{"formula": "Cu1 V1", "sg": "Pmma", "case": "in the unit cell of VPt", "xc": "HSE06", "electronic DOS in a window of about ±0.2 eV centered on the Fermi energy [states/eV per atom]": 0.683, "average vF [10⁵ m/s]": 3.328}
{"formula": "Cu1 Hf1 Pt1 Zn1", "sg": "F4̄3m", "xc": "rSCAN", "electronic DOS in a window of about ±0.2 eV centered on the Fermi energy [states/eV per atom]": 0.519, "average vF [10⁵ m/s]": 5.175}
{"formula": "Fe2 In3 Ru1", "sg": "P4/mmm", "xc": "PBEsol", "electronic DOS in a window of about ±0.2 eV centered on the Fermi energy [states/eV per atom]": 1.095, "spin polarization ratio near the Fermi energy [%]": -65.18, "Voigt–Reuss–Hill shear modulus [GPa]": 47.17, "VRH Young's modulus [GPa]": 125.5, "C11 [GPa]": 136.0, "C12 [GPa]": 97.58}
{"formula": "Mn3CdN", "sg": "Pm-3m", "case": "on the lattice of Mn3ZnN", "xc": "MS2", "electronic DOS in a window of about ±0.2 eV centered on the Fermi energy [states/eV per atom]": 0.487, "spin polarization ratio near the Fermi energy [%]": -42.16, "max. atomic spin moment ms [μ_B]": 3.218}
{"formula": "Ag3 Au1 La2", "sg": "Pmm2", "xc": "HSE06", "electronic DOS in a window of about ±0.2 eV centered on the Fermi energy [states/eV per atom]": 0.630}
{"formula": "P4 Re1 Ta1 W2", "sg": "P6̄m2", "xc": "r²SCAN+SOC", "electronic DOS in a window of about ±0.2 eV centered on the Fermi energy [states/eV per atom]": 0.442}
{"formula": "Ga2 Ge1 Zr1", "sg": "I4/mmm", "xc": "r²SCAN+rVV10", "electronic DOS in a window of about ±0.2 eV centered on the Fermi energy [states/eV per atom]": 0.506, "average vF [10⁵ m/s]": 5.362}
{"formula": "Al2 In3 Zr3", "sg": "P6̄2m", "xc": "vdW-DF3-opt2", "electronic DOS in a window of about ±0.2 eV centered on the Fermi energy [states/eV per atom]": 0.641}
{"formula": "Ir1 La1 Sn3", "sg": "I4mm", "xc": "r²SCAN", "electronic DOS in a window of about ±0.2 eV centered on the Fermi energy [states/eV per atom]": 0.319, "Voigt–Reuss–Hill shear modulus [GPa]": 29.14, "VRH Young's modulus [GPa]": 78.62, "C11 [GPa]": 148.0, "C12 [GPa]": 46.51, "C13 [GPa]": 63.48}
{"formula": "Ga2 Ir2 Mg1 Y1", "sg": "P3̄m1", "case": "under biaxial strain of +2% in the (0001) plane, other dimensions fixed", "xc": "r²SCAN", "electronic DOS in a window of about ±0.2 eV centered on the Fermi energy [states/eV per atom]": 0.272, "E_strained − E_unstrained [meV/atom]": 15.10, "mean biaxial stress (tension positive) [GPa]": 6.406}
{"formula": "In2 Pb1 Rb2 Sn1", "sg": "P4mm", "case": "shear strain of +5.4% between the [001] and [110] directions", "xc": "PBEsol", "remark": "doubtful", "electronic DOS in a window of about ±0.2 eV centered on the Fermi energy [states/eV per atom]": 0.190}
{"formula": "Ge1 Nb1 Ta1", "sg": "Fmmm", "case": "in the unit cell of TaNbSi", "xc": "HISS+SOC", "electronic DOS in a window of about ±0.2 eV centered on the Fermi energy [states/eV per atom]": 0.355}